DFT results

Task: estimate the PBEsol result for Zr substituting for Hf (site 1 of 3) in HfTaC2 (P3m1) (1 in 9) (remark: doubtful).
Answer: substitution energy 0.24 eV

Task: estimate the r2SCAN result for carbon at the boron position in yttrium rhodium boride YRh4B4 (P4_2/nmc, No. 137) (substituted fraction x = 1/16).
Answer: substitution energy 1.75 eV

Q: What does PBEsol give for cobalt at the nickel position in nickel gallium silicide Ni2GaSi (P4/mmm, No. 123) (substituted fraction x = 1/16)?
A: The substitution energy is -0.06 eV.

Q: What does HSE06 give for copper at the silver position in strontium scandium silver telluride SrScAgTe3 (P2_1/m, No. 11) (substituted fraction x = 1/4)?
A: The substitution energy is -0.04 eV.

Q: What does HSE06 give for chlorine at the oxygen position (site 3 of 3) in yttrium zirconium oxide Y2ZrO5 (C2/c, No. 15) (substituted fraction x = 1/20) (remark: doubtful)?
A: The substitution energy is 4.34 eV.

Task: estimate the PBEsol result for chromium at the titanium position in Ti-Au compound TiAu4 (C2/m, No. 12) (substituted fraction x = 1/6).
Answer: substitution energy 1.81 eV

Task: estimate the PET-OMat-S (machine-learned potential) result for tantalum at the titanium position (next to 2 Au, 6 Ga and 4 Ti) in Ti-Au-Ga compound Ti6AuGa5 (Immm, No. 71) (substituted fraction x = 1/18).
Answer: substitution energy 0.62 eV

Task: estimate the HSE06 result for mercury at the scandium position (site 1 of 4) in ordered Sc2Hf0.5Ti0.5O5 (Cm, No. 8) (substituted fraction x = 1/12).
Answer: substitution energy 11.21 eV

Q: What does MACE-MPA-0 (machine-learned potential) give for Ag substituting for Rh in Nb2RhCo2 (P4/mbm) (1 in 6)?
A: The substitution energy is 1.14 eV.

Task: estimate the PBEsol result for lanthanum at the yttrium position in yttrium silver nickel germanide Y2AgNi3Ge4 (C222, No. 21) (substituted fraction x = 1/6).
Answer: substitution energy 0.02 eV

Task: estimate the PBEsol+D3 result for lead at the aluminum position (site 2 of 3) in ordered Ga0.625Al0.375As (R3m, No. 160) (substituted fraction x = 1/9) (remark: doubtful: it includes the strain energy of another functional's geometry).
Answer: substitution energy 1.93 eV

Task: estimate the HSE06 result for chlorine at the silicon position in β-Mg2Si (substituted fraction x = 1/16) (remark: doubtful: it includes the strain energy of another functional's geometry).
Answer: substitution energy 0.36 eV